Calculated properties

Compound	Symmetry	Case	Method	Remark	ΔE_sub [eV]
LaCuO₃	R3̄c	manganese atom occupying a copper lattice site, 1 in 8	hybrid DFT (HSE06)	doubtful: it includes the strain energy of another functional's geometry	-8.66
Sc2Pd4ZnIn	R-3m	Mg substituting for Sc, 1 in 8	DFT (PBEsol)	-	0.73
AgCu₃Al₆	P3m1	silicon atom occupying an aluminum lattice site (site 2 of 6), 1 in 18	r2SCAN+SOC	-	1.00
CsSrF3	Pm-3m	S substituting for F, 1 in 21	DFT (PBEsol)	-	5.40
zircon-type yttrium vanadate	-	niobium atom occupying a vanadium lattice site, 1 in 6	DFT (r2SCAN)	-	-0.34
MgZr₃Ti₂	P4/mmm	silver atom occupying a magnesium lattice site, 1 in 4	r2SCAN+rVV10	-	0.01
Y₂CdGe₂	P4/mbm	zinc atom occupying a cadmium lattice site, 1 in 6	SevenNet-l3i5 (machine-learned potential)	-	0.16
B11 TiAu	-	platinum atom occupying a titanium lattice site, 1 in 16	BEEF-vdW	doubtful: it includes the strain energy of another functional's geometry	0.33
palmierite-type Ba₃Nb₂O₈	-	strontium atom occupying a barium lattice site (4-fold site), 1 in 6	DFT (LDA)	doubtful: it includes the strain energy of another functional's geometry	0.05
LaPt₂Ga	Pnma	palladium atom occupying a platinum lattice site (5-fold site), 1 in 16	DFT (LDA)	doubtful: it includes the strain energy of another functional's geometry	0.31
MoPt₃	P4/mmm	rhenium atom occupying a molybdenum lattice site, 1 in 9	vdW-DF-C09	doubtful: it includes the strain energy of another functional's geometry	0.44
rhombohedral trinickel carbide	-	nitrogen atom occupying a carbon lattice site, 1 in 8	DFT (PBEsol)	-	-0.24
tribarium silicate (Ba₃SiO₅)	I4/mcm	sodium atom occupying a barium lattice site (10-fold site), 1 in 12	r2SCAN+D3(BJ)-ATM	doubtful: it includes the strain energy of another functional's geometry	4.61
Ti₃AlN₂	P6₃/mmc	bismuth atom occupying a titanium lattice site (6-fold site), 1 in 24	SevenNet-0 (machine-learned potential)	-	7.70
chalcopyrite AISe	-	titanium atom occupying an indium lattice site, 1 in 8	PET-OMat-S (machine-learned potential)	-	-0.82
Y₂MnPt₃Si₄	P4̄m2	molybdenum atom occupying a manganese lattice site, 1 in 4	mBEEF	doubtful: it includes the strain energy of another functional's geometry	-2.14
cubic inverse perovskite Ca₃GeO	-	arsenic atom occupying an oxygen lattice site, 1 in 7	MACE-MPA-0 (machine-learned potential)	-	6.38
Ni₅Cu₃In₄	P3m1	platinum atom occupying a copper lattice site (next to 5 In and 9 Ni), 1 in 9	r2SCAN+rVV10	-	-0.60
MgCu2SiS4	Pmn21	Ga substituting for Mg, 1 in 4	DFT (PBEsol)	-	2.57
L12 Fe₃Pt	-	tungsten atom occupying a platinum lattice site, 1 in 8	hybrid DFT (HSE06)	doubtful: it includes the strain energy of another functional's geometry	3.68
YAg₇Al₅	C2	germanium atom occupying an aluminum lattice site (next to 6 Ag and 4 Al), 1 in 10	DFT (r2SCAN)	-	0.66
Y₅Ru₂Ga	Fmmm	aluminum atom occupying a gallium lattice site, 1 in 4	PET-MAD-S 1.6 (machine-learned potential)	-	0.47
LuMoO4	C2/c	La substituting for Lu, 1 in 4	DFT (r2SCAN)	doubtful	0.42
LaCuPdSb2	Cmme	Bi substituting for Sb (4-fold site), 1 in 12	DFT (PBEsol)	-	0.38
Zr6NbAu	C2/m	In substituting for Au, 1 in 4	DFT (PBEsol)	doubtful	0.24
palladium difluoride (PdF₂)	Pa3̄	indium atom occupying a palladium lattice site, 1 in 8	rMS-RPBEl	doubtful: it includes the strain energy of another functional's geometry	-4.12
delafossite silver indium oxide	-	calcium atom occupying an indium lattice site, 1 in 7	r2SCAN+D3(BJ)-ATM	-	-1.50
FeCoHfSi2	I-4m2	Au substituting for Co, 1 in 5	optPBE-vdW	doubtful: it includes the strain energy of another functional's geometry	1.79
HgGa4As4Se	R3m	S substituting for Se, 1 in 4	hybrid DFT (HSE06)	doubtful: it includes the strain energy of another functional's geometry	-0.05
Co₂AlSi₂	P3̄m1	zirconium atom occupying an aluminum lattice site, 1 in 9	SCAN+rVV10	doubtful: it includes the strain energy of another functional's geometry	1.20
IrZn15	P-6m2	Cd substituting for Zn (site 1 of 5), 1 in 45	hybrid DFT (HSE06)	-	0.36
RhGe₄	P3₁21	lead atom occupying a germanium lattice site (site 1 of 3), 1 in 24	hybrid DFT (HSE06)	-	0.88